Simulation summary

| crystal | symmetry | system | method | heat of solution of iron on the zirconium sublattice [eV] | ΔH_sol(Fe on Zr site) at saturation [eV] | misfit volume of substitutional iron on the zirconium sublattice [Å³] |
|---|---|---|---|---|---|---|
| monoclinic MgZr5N6 | C2/m, monoclinic | isolated Fe solute atom | DFT (PBEsol) | 1.44 | 1.44 | -3.4 |